First-principles data

At the r2SCAN level, tetragonal ZrTiCu2GeSi (I4mm, no. 107) shows a bulk modulus B0 of 147 GPa.
According to r2SCAN, tetragonal Ti5Cu4 (I4/mmm, no. 139) has a bulk modulus B0 of 139 GPa.
At the r2SCAN+rVV10 level, Sn7As18 (R-3m) shows a bulk modulus B0 of 37 GPa.
At the r2SCAN level, tetragonal La8Sc3Al4HfO24 (P4/m, no. 83) shows a bulk modulus B0 of 189 GPa.